| Formula | Space group | Case | Functional | Result | experiment |
|---|---|---|---|---|---|
| monoclinic Ge3Si7 | C2, no. 5 | - | HSE06@PBE | calculated largest Eg near the Fermi energy 1.104 eV; calculated E_LUMO − E_HOMO 1.104 eV | Si0.70Ge0.30 (alloy, amorphous): optical gap 1.5 eV (film, hydrogenated (a-Si1-xGex:H)) |
| SnGe4Te5 | Cm | neutral Sn-on-Ge antisite (site 2 of 4), 30-atom cell | DFT-PBE | calculated largest Eg near the Fermi energy 0.258 eV; calculated E_LUMO − E_HOMO 0.258 eV | - |
| tetragonal Ti5SiN8 | I-4, no. 82 | gallium-on-titanium substitution (site 1 of 2), 1 in 10 | DFT-HSE06 | calculated largest Eg near the Fermi energy 2.108 eV; calculated E_LUMO − E_HOMO 0.000 eV; net spin magnetic moment per cell 0.995 μ_B; maximum atom-resolved spin moment 0.070 μ_B | - |
| YSc2In3N6 | Cm | neutral Sc-on-In antisite (site 1 of 3), 24-atom cell | HSE06+D3(BJ) | calculated largest Eg near the Fermi energy 2.480 eV; calculated E_LUMO − E_HOMO 2.480 eV | - |